Calculated properties

Ag substituting for Rh in RhCu2 (P-3m1) (1 in 9) was studied in r²SCAN, where its energy of substitution equals 0.54 eV.